First-principles data

Task: estimate the r²SCAN+rVV10 result for the reaction OH* + ethanedithiol → C2H5S2* + H2O (ethanedithiol = 1,2-ethanedithiol) on methylated amorphous SiO$_2$ with 2.8 Si-CH$_3$/nm² and 1.4 OH/nm² (model of SiOCH) (A = 1.45 nm² per cell) (remark: one patch of a glass that a learned potential made; the slab may have a lower form).
Answer: Bader charge of the reacting Si atom at the transition state 3.28 e, Bader charge of the reacting O atom at the transition state -1.35 e, Bader charge of the reacting S atom at the transition state -0.57 e and Bader charge of the reacting H atom at the transition state 0.54 e

Q: What does PBEsol on rescaled r²SCAN geometries (VASP) give for Y_Al at the ISF on the (111) plane in AlSb (aluminum antimonide) in #216 (q = 0, with respect to the same defect in the bulk) (remark: not checked against measurements)?
A: The segregation energy in a hexagonally stacked layer 0.5 Å from the fault centre towards the cation face is -0.121 eV and the relative defect energy ΔE at a hexagonal (h) site 3.1 Å from the fault mid-plane towards the anion-polar face is -0.049 eV.

Q: What does LAK on r²SCAN geometries give for an In atom (bonded to 5 O at 2.08 to 2.33 Å) in amorphous InZnO_x (In/Zn = 1/3) (defect-free, melt-quenched sample 3) (remark: such values missed their lab check, which had only other elements; a learned potential made the glass)?
A: The ¹¹⁵In C_Q is -271 MHz.

Q: What does HSE06 + Boltzmann transport with a constant relaxation time give for YMgAl in #189 (DFT-r2SCAN optimised crystal structure) (remark: the same calculation in r2SCAN missed its lab check on Hall coefficients for a constant mean free path; the mean Hall coefficient's sign depends on the scattering that is assumed; so anisotropic that a polycrystal's value can lie far from the mean)?
A: The normal Hall coefficient at 295 K (low field along a, negative for n-type conduction) is -13.2 ×10⁻¹⁰ m³/C, the low-field ordinary Hall coeff. (295 K, B ∥ c, n-type negative) is 73.7 ×10⁻¹⁰ m³/C and the low-field ordinary Hall constant at 295 K, averaged over field directions (positive if hole-like) is 15.7 ×10⁻¹⁰ m³/C.

Q: What does ωB97M-V/SMD//B3LYP-D4 with no outer waters give for the aqueous conversion of [Cu(C3H4N2)2(H2O)4]²⁺ (octahedral, doublet, ligand bound by 2 ring N, protonated at ring N ×2) to [Cu(C3H4N2)2(H2O)3]²⁺ (square pyramidal, doublet, ligand bound by 2 ring N, protonated at ring N ×2) (balanced by liquid water; ligand, in any protonation state: imidazole) (remark: not checked against measurements)?
A: The standard Gibbs energy change (ΔG°, 25 °C) is 0.7 kJ/mol.

Q: What does r²SCAN give for an O atom (bonded to 3 In and 1 Zn; 3.25 Å from the defect) at interstitial H (charge +1; as a hydroxyl; nearest metals In at 2.6 Å, In at 2.7 Å, Zn at 2.7 Å, Zn at 2.8 Å and Zn at 3.0 Å) in non-crystalline In–Ga–Zn oxide with [In]:[Ga]:[Zn] = 2:1:2 (remark: not checked against measurements; a learned potential made the glass; without the cell's charged background, about 0.2 eV higher per unit of positive charge; with the core hole its sign may differ)?
A: The initial-state O 1s core-level binding energy shift relative to the O average in the defect-free film is 0.00 eV and the initial-state chemical shift of the O 1s XPS binding energy from the same atom's defect-free value is 0.08 eV.

Task: estimate the HSE06 result for a phosphorus monovacancy (VP) in 3C-gallium phosphide (charge +2, spin 1/2, about C3v symmetry, nucleus: Ga with 4 P at 2.35 to 2.39 Å, 3.66 Å from the atom with the most spin, mean of 3 alike) (remark: this charge is never the stable one; the isotropic part lacks core polarization).
Answer: smallest-magnitude principal value of the ⁶⁹Ga hyperfine tensor 12.2 MHz, gallium-69 hyperfine parameter along the principal axis of second-strongest coupling 12.6 MHz and largest-magnitude principal value of the ⁶⁹Ga hyperfine tensor 16.7 MHz

Task: estimate the HSE06 (partly with r²SCAN force constants) + T-matrix and Boltzmann transport result for a calcium dopant on a silicon site (CaSi) in 4H-silicon carbide (1×10²⁰ cm⁻³ defects of charge -2 on quasi-cubic Si sites of the 4H lattice, ignoring scattering by free carriers) (remark: the same calculation in r2SCAN missed its lab check on dopants that give free carriers; the defect's scattering is probably a little low; from a small supercell, whose images affect the defect strongly).
Answer: average phonon-defect scattering rate at 2 THz due to force-constant changes only 0.53 ns⁻¹, average phonon-defect scattering rate at 3 THz due to force-constant changes only 3.3 ns⁻¹, average phonon-defect scattering rate at 4 THz due to force-constant changes only 21 ns⁻¹, average phonon-defect scattering rate at 6 THz due to force-constant changes only 310 ns⁻¹, average phonon-defect scattering rate at 8 THz due to force-constant changes only 110 ns⁻¹ and average phonon-defect scattering rate at 12 THz due to force-constant changes only 73 ns⁻¹

Task: estimate the HSE06 (partly with r²SCAN force constants) + T-matrix and Boltzmann transport result for a boron dopant on a gallium site (BGa) in monoclinic gallium oxide (Ga(tet) site, q = 0, off-center B, isotropic average) (remark: the same calculation in r2SCAN missed its lab check).
Answer: lattice thermal conductivity at 300 K for a defect concentration of 1 × 10¹⁷ cm⁻³ 16.2 W m-1 K-1, κ$_L$ at 300 K with 1 × 10¹⁸ defects/cm³ 16.2 W m-1 K-1, κ$_L$ at 300 K with 1 × 10¹⁹ defects/cm³ 16.0 W m-1 K-1, κ$_{latt}$(300 K) at a defect concentration of 1×10²⁰ cm⁻³ 14.1 W m-1 K-1 and lattice thermal conductivity (LTC) with 1 × 10^21 defects/cm^3 at T = 300 K 8.54 W m-1 K-1

Task: estimate the PBEsol on HSE06 geometries result for antisite nitrogen on the aluminum sublattice (NAl) in wurtzite aluminum nitride in #186 (charge +3, spin 1/2, about Cs symmetry, nucleus: Al with 4 N at 1.88 to 1.91 Å, 3.37 Å from the atom with the most spin) (remark: the isotropic part lacks core polarization).
Answer: isotropic hyperfine parameter a for ²⁷Al 0.32 MHz and axial part b of the aluminum-27 hyperfine interaction (A∥ = A$_{iso}$ + 2b) 0.57 MHz

Q: What does scalar-relativistic MP2 give for an isolated pair of neutral Rh and I atoms (lowest electronic state found, relative to the separate atoms) (remark: not checked against measurements)?
A: The E$_{int}$ at R = 1.6 Å is 15.36 eV, the E$_{int}$ at R = 1.8 Å is 3.939 eV, the E$_{int}$ at R = 2 Å is -0.550 eV and the E$_{int}$ at R = 2.2 Å is -2.247 eV.

Task: estimate the B2GP-PLYP-D3(BJ)//ωB97X-D3(BJ) result for gaseous CF3CH2CF3 (name: 1,1,1,3,3,3-hexafluoropropane) (remark: not checked against measurements; the ion is at best metastable).
Answer: electron affinity (adiabatic, anion rearranged) -0.47 eV and E(neutral) − E(anion) at the rearranged anion geometry 3.33 eV